[DFT (LDA)] IrNiGeSi (Pm), on the lattice of CoNiGeSi: density of states within about 0.2 eV of the Fermi energy = 0.368 states/eV per atom
[DFT-PBE] AgZr2 (No. 65): ρ = 7.654 g/cc, average nearest-neighbour interatomic distance = 3.031 angstrom, a-axis lattice constant = 4.344 angstrom, unit cell dimension b = 13.27 angstrom, c lattice constant = 4.370 angstrom
[DFT-PBEsol] CdIn2O4 (Imma), +1.5% biaxial strain in the (001) plane: longest Cd bond length in the first coordination shell = 2.311 angstrom, out-of-plane strain ε_⊥ for the (001) orientation = -2.090 %
[DFT (LDA)] ordered Hf0.75Zr0.25O2 (No. 115), (110) plane strained biaxially by +0.8%: a-axis lattice constant = 3.544 angstrom, c lattice constant = 10.25 angstrom, ρ = 9.732 g/cc, average nearest-neighbour interatomic distance = 2.056 angstrom, shortest Hf nearest-neighbour distance = 2.053 angstrom, longest Hf bond length in the first coordination shell = 2.332 angstrom
[SevenNet-0 (machine-learned potential)] W3GeSi5 (Fmm2), at 7.5 GPa: average volume per atom = 13.5 A^3/atom
[PET-MAD-S 1.6 (machine-learned potential)] gray antimony (Sb), ε_[11-20] = +1%, uniaxial: energy difference ΔE with respect to the unstrained lattice = 0.522 meV atom⁻¹, uniaxial stress (tension positive) = 0.542 GPa
[DFT-PBE] AgSbTi2O6 (No. 146), (0001) plane strained biaxially by -2.25%: out-of-plane strain ε_⊥ for the (0001) orientation = 2.111 %
[MS2] AuCu2AsS4 (No. 111): density of states within about 0.2 eV of the Fermi energy = 0.328 states/eV per atom